{"compound": "interfacial nitrogen interstitial in coincidence-matched CoSi2(111)/Ru(0001) with the CoSi2 slab terminated by Si", "system": "most strongly binding interstitial site, one solute atom every 0.86 nm², supercell of 7:13 surface cells, 5.2° in-plane rotation, 2% and 2% strain on the Ru side", "method": "r²SCAN", "remark": "not checked against measurements; an idealized interface, with no sites tried inside the Ru; it has slipped into the other material's first layer", "segregation energy from its most stable form, which pushes one Co off its site into an interstice, in bulk CoSi2 (negative if bound) [eV]": -0.62}
{"compound": "sodium chloride (NaCl)", "space_group": "Fm-3m, No. 225", "system": "under [111] uniaxial tensile stress", "method": "r²SCAN", "remark": "past the first instability in r2SCAN", "ρv² of the slowest elastic wave at 22.5% elongation [GPa]": -0.1, "ρv² of the slowest elastic wave at 25% elongation [GPa]": -1.5, "ρv² of the slowest elastic wave at 27.5% elongation [GPa]": -3.1, "ρv² of the slowest elastic wave at 42.5% elongation [GPa]": -11.6}
{"compound": "Si0.5Ge0.5(100)-(2×1) with its dimer atoms each bearing one Cl", "system": "etch step Cl(g) → Cl (on its neighbour Si), with none of the surface's bonds parted (the first reaction of Cl• near the Ge-Si back bond of (*Si)2(*SiCl)GeCl), near the site: one Si atom starts bonded to Si at 2.35, Ge at 2.38, Ge at 2.40, Ge at 2.40 Å, 1.22 nm² cell", "method": "r2SCAN+rVV10", "remark": "not checked against measurements; one random arrangement of the alloy; without the halogen atom's spin-orbit coupling", "E_ads before reaction (negative = bound) [eV]": -0.31}
{"compound": "ZrB2", "space_group": "P6/mmm", "system": "Nb on Zr's site", "method": "r²SCAN", "partial charge on niobium from Bader analysis [e]": 1.35, "μ(Nb) [μB]": 0, "defect relaxation volume [Å^3]": -3.5, "minimum Nb-B distance [Å]": 2.53, "minimum Nb-Zr distance [Å]": 3.16}
{"compound": "H adatom on Ir(211) precovered with 3.7 B atoms per nm²", "system": "slab area 1.09 × 10⁻¹⁴ cm² per cell", "method": "rev-vdW-DF2", "net QTAIM charge on the adsorbate [e]": -0.14, "ΔΦ (after minus before adsorption) [eV]": 0.00, "upper end of the adsorbate's harmonic vibrational spectrum [cm^-1]": 1428}
{"compound": "α-cristobalite SiO2(101) with 4.9 single silanols per nm²", "system": "band of the O-H stretch of hydrogen-bonded OH bonded to Mo (one mode per cell) at the reacting site after the step O-MoOCl3* + H2O → O-MoOCl2(OH)* + HCl (earlier: MoOCl4 binds at O-H and loses Cl as HCl), 1.6 nm² cell", "method": "GGA-PBEsol", "remark": "not checked against measurements; the product may have lower forms", "infrared intensity I⊥ (per cell, field perpendicular to the surface plane) [km/mol]": 290}
{"compound": "bulk solid GaF3", "space_group": "R-3c", "system": "etch reaction GaF3(s) + H2O(g) → GaF2(OH)(g) + HF(g)", "method": "ωB97M-V//r2SCAN+rVV10", "remark": "only r2SCAN+rVV10 has a lab check's verdict", "energy of the overall reaction per atom removed [eV]": 2.91}
{"compound": "ruthenium aluminide (RuAl)", "space_group": "Pm-3m, No. 221", "system": "gallium diffusion via vacancies, substituting for Ru, as a complex with a vacant Ru site", "method": "optB86b-vdW on r2SCAN geometries", "remark": "the same calculation in r2SCAN missed its lab check; an upper bound", "Q at fixed vacancy concentration [eV]": 2.10}
{"compound": "zincblende boron nitride", "system": "nitrogen vacancy (V_N), total magnetic moment 1 μB for q = 0 and 0 μB for q = -1", "method": "r²SCAN", "remark": "a lower electronic state was found; such barriers missed their lab check, and real ones can be far lower", "classical barrier for electron capture at charge state 0 (configuration-coordinate diagram) [eV]": 0.07, "activation barrier for capture of an electron at charge 0, Marcus model [eV]": 0.08, "Marcus barrier for valence-band hole capture by the -1 charge state [eV]": 1.15}
{"compound": "interstitial H defect in the near-interface region of an amorphous HfO2/monolayer WS2 stack", "system": "0.4 Å into monolayer WS2 from interface 1, bonded to 1 O in charge state +1 and to 1 Hf in charge state -1", "method": "HISS", "remark": "one site in one model; one charge is only metastable; its depth differs with its charge; the same calculation in HSE06 missed its lab check", "+1/-1 transition energy above the valence-band top of single-layer WS2 [eV]": 2.43}
{"compound": "a-InGaO (In:Ga = 1:5)", "system": "O atom (neighbours Ga at 1.88 Å (which has 4 O), Ga at 2.04 Å (4 O), Ga at 2.04 Å (4 O), In at 2.19 Å (6 O); 2.34 Å from the defect) at interstitial H (charge -1; as H on metal; nearest metals Ga at 1.6 Å, Ga at 1.9 Å, Ga at 2.6 Å, Ga at 2.9 Å and Ga at 3.0 Å)", "method": "HSE06 on r2SCAN geometries", "remark": "such values missed their lab check; a learned potential made the glass; usually not the lowest form at this charge; the sign means little, as η is near 1", "C_Q (e²qQ/h) of ¹⁷O [MHz]": -2.36, "quadrupolar asymmetry parameter ηQ": 0.94}
{"compound": "short-circuited TiN(111)/HfO2(001)/TiN(111) capacitor with a polar Pca2_1 film and Ti-terminated electrodes", "system": "8 cation planes thick, rock-salt TiN strained to fit the film, abrupt single-domain model, polarization counted from cubic fluorite, with 1/2 O added for each outermost cation at its top interface, polarized toward the top interface", "method": "RPBE on r2SCAN+rVV10 geometries", "remark": "not checked against measurements", "electric field in the film perpendicular to the interfaces (positive in the polarisation direction) [MV/cm]": -1.0}
{"compound": "sapphire (alumina)", "system": "hafnium–silicon defect pair (Hf_Al–Si_Al), charge +1, spin 1/2, about C3 symmetry, nucleus: Al with 6 O at 1.81 to 2.01 Å, 3.8 Å from the atom with the most spin, mean of 3 alike", "method": "PBEsol on HSE06 geometries", "remark": "this charge is never the stable one", "site spin magnetisation (Voronoi-cell integration) [electrons]": 0.004}
{"compound": "OSG network (SiCOH) of composition Si22C22O33H66 with as many CH3 groups as silicon atoms", "system": "reaction Si-O + H2S → Si-SH + H-O of one molecule with one Si-O bond, scissile bond 1.65 Å, one site picked for low product energy, Si reaction center bound to 3 O and 1 C, departing O bound to 2 Si at 128° from the scissile bond", "method": "transition-state theory on r2SCAN+rVV10", "remark": "not checked against measurements; the glass is a bond-switching model; may be several orders of magnitude too high; rough, as the saddle's unstable mode wasn't resolved; no tunnelling or back reaction", "log10 rate coefficient (s⁻¹, molecule already at the bond, 25 °C)": -21.0, "log10 per-bond rate (s⁻¹, equilibrated with 1 bar of gas, 25 °C)": -25.6}
{"compound": "first transition state in the aqueous cleavage of the Ge-O bond of Ge(OH)3-OSiH3 (a cluster model of SiGe's oxide) by water", "system": "6 further explicit waters, in pure water, associative path; at this point: Ge-O forms", "method": "ωB97M-V/SMD//B3LYP-D4", "Wiberg bond index of the Ge–O bond to the leaving group": 0.69, "IAO partial charge of the central Ge [e]": 1.75, "leaving O atom charge (IAO) [e]": -0.99, "bond order (Wiberg) of the nascent Ge–O bond": 0.17}
{"compound": "reaction H2O + In(NH2)2(NH3)(NHIn(NH2)2(NH3)) → In(OH)(NH2)2(NH3) + In(NH2)3(NH3) in aqueous solution", "system": "in pure water, 1 M undissociated molecules, continuum solvation only", "method": "PBE0-D3(BJ)/SMD//B3LYP-D4", "remark": "checked against only a few measurements", "free-energy change ΔG from reactants to products at 25 °C [kJ mol⁻¹]": -16.5}